Calculated properties

Compound	Symmetry	Theory	Result
IrNiFe$_2$	#65	r2SCAN	wavelength (dip in reflectance) 690 nm; reflectance (dip in reflectance) 63 %
BeLi$_4$F$_6$	#9	r2SCAN	electron mass (along [10−1]) 0.77 m_e; electron mass (along b) 0.79 m_e; electron mass (along [101]) 0.80 m_e
Bi$_6$PtBa$_2$	#164	r²SCAN+rVV10	field gradient Vzz (Ba) 3.23 ×10²¹ V/m²; field gradient's asymmetry (Ba) 0.00; quadrupole coupling size (Ba) 18.4 MHz; highest NQR line (Ba) 9.21 MHz; field gradient Vzz (Bi) 34.9 ×10²¹ V/m²; field gradient's asymmetry (Bi) 0.87
Cs3La2ScSe6	C2/m	r²SCAN+rVV10	electron density of states mass 1.3 m_e; effective density of conduction states at 300 K 3.9e+19 per cm³; distance to the next conduction band 0.24 eV; hole mass 1.1 m_e; hole density of states mass 1.8 m_e; effective density of valence states at 300 K 6.1e+19 per cm³
RhFeZr$_4$	#97	r2SCAN	unscreened plasma energy of free electrons 2.93 eV; lowest plasmon 15.79 eV; plasmonic quality −ε1/ε2 at 633 nm 0.28; sunlight absorbed by an opaque piece 36 %; daylight through a 10 nm film 22 %; width of hyperbolic range 0.00 eV
MnIn2I8	C2/m	HSE06	sizes of the largest moments within atomic spheres (Mn) 4.63 μB
In$_3$MgCa$_6$	#11	r2SCAN	plasma frequency 1.72 eV; rms Fermi velocity 3.01 ×10⁵ m/s; resistivity times mean free path 53.3 ×10⁻¹⁶ Ω m²; lowest plasma frequency 1.36 eV; highest plasma frequency 1.93 eV; resistivity times mean free path along best axis 43.6 ×10⁻¹⁶ Ω m²
Al$_4$PtBa	#51	r2SCAN	mean Bader charge (Ba) 1.15 e; mean Bader charge (Pt) -4.63 e; mean Bader charge (Al) 0.87 e